Computed values

## cubic Sc4As3Se (Pm-3m, cubic)
HSEsol results
B_0: 99 GPa

## Ti3Pd4 (R-3), neutral Ti-on-Pd antisite (14-fold site), 28-atom cell
vdW-DF3-opt2 results
average DOS within approximately ±0.4 eV of the Fermi level: 1.168 states/eV per atom

## triclinic AgNiSO4F (P-1, triclinic), neutral Ni on the S site, 32-atom cell
DFT (r2SCAN) results
remark: doubtful
total magnetic moment per cell: 4 Bohr magnetons

## orthorhombic Sc2IrCrO8 (Cmmm, orthorhombic), neutral vacancy on the O sublattice (next to 1 Ir and 2 Sc), 24-atom cell
mBEEF results
average DOS within approximately ±0.4 eV of the Fermi level: 0.467 states/eV per atom
degree of spin polarisation around E_F: 20.29 %
total magnetic moment per cell: 4.492 Bohr magnetons
maximum atom-resolved spin moment: 2.302 Bohr magnetons

## rhombohedral Hf4C3S (R-3m, rhombohedral)
hybrid DFT (HSE06) results
average DOS within approximately ±0.4 eV of the Fermi level: 0.271 states/eV per atom

## monoclinic CsZnInP2 (C2/m, monoclinic), (010) slab, 4.2 Å film
hybrid DFT (HSE06) results
calculated energy gap: 2.1 eV

## monoclinic In5Ga2P4As3 (Cm, monoclinic), substitutional O impurity at the P site (site 3 of 4), 1 in 12
SevenNet-l3i5 (machine-learned potential) results
ΔE_sub: -1.2 eV

## rhombohedral Ta5Mo2 (R-3m, rhombohedral)
r²SCAN+SOC results
average DOS within approximately ±0.2 eV of the Fermi level: 0.935 states/eV per atom